formula, symmetry, case, theory, remark, highest zone-center phonon frequency [cm-1]
MgAgCl3, R-3, +4.5% biaxial strain in the (0001) plane, r²SCAN, without LO-TO splitting, 265
Co2Si, Fm-3m, on the lattice of Ir2Si, GGA-PBEsol, without LO-TO splitting, 294
SnGe3C2, Cm, -, r²SCAN, without LO-TO splitting, 963
Cd2OS, P3m1, at 1 GPa, SevenNet-l3i5 (machine-learned potential), without LO-TO splitting, 380
Cu2Ca3, Immm, -, HSE, without LO-TO splitting, 172
CuW2, P-3m1, -, GGA-PBEsol, without LO-TO splitting, 198
HgZn4SSe4, I-4m2, -, HSE, without LO-TO splitting, 293
BiTl2Ag3O6, C2/m, +0.8% biaxial strain parallel to (100), PET-OMAD-S (machine-learned potential), without LO-TO splitting, 530
SnCdPb2Te4, R-3m, -, DFT-LDA, without LO-TO splitting, 133
CaCu5-type Pt5Sr, -, +1.2% biaxial strain parallel to (10-10), CHGNet 0.3.0 (machine-learned potential), without LO-TO splitting, 170
TlScF6, R-3, at 20 GPa, HISS, without LO-TO splitting, 653
Sr3Ra3Te2O4, P-1, -, PET-MAD-S 1.6 (machine-learned potential), without LO-TO splitting, 425